We ran DFT (r2SCAN) on ordered Zr₀.₅Ti₀.₅Al₃ [P6̄m2] and found that its theoretical density is 3.803 g/cm3, its average nearest-neighbor distance ⟨dNN⟩ is 2.781 Å, its lattice parameter along the a axis is 5.661 Å, its length of lattice vector c is 4.735 Å and its average of the 12 shortest interatomic distances from the Zr site is 2.871 Å.
When BaSrCa2N8 [P2] is calculated with SevenNet-l3i5 (machine-learned potential), the bulk modulus is 42 GPa.
When Ag2ZnGa2 [P-3m1] is calculated with hybrid DFT (HSE06) (remark: without LO-TO splitting), the maximum zone-center phonon frequency (no LO-TO splitting) is 208 1/cm.
When SnGe [P-6m2] (-1.5% uniaxial strain along [0001]) is calculated with GFN1-xTB (tight binding), the cell volume per atom is 28.2 Å³ per atom.